Calculated properties

| compound | symmetry | method | remark | result |
|---|---|---|---|---|
| Ti6Al2N | P-3m1 | PET-OMat-S (machine-learned potential) | without LO-TO splitting | highest phonon wavenumber at q = 0 (without LO–TO splitting) 548 cm-1 |
| MoS2 | R-3m | rev-vdW-DF2 | - | DOS within ~0.4 eV of EF 0.484 states/eV per atom |
| SrRh2GeP | I4mm | PBEsol | without LO-TO splitting | highest phonon wavenumber at q = 0 (without LO–TO splitting) 323 cm-1 |
| BeZn4SeTe4 | Imm2 | PBEsol | - | atomic volume 25.5 Å^3/atom |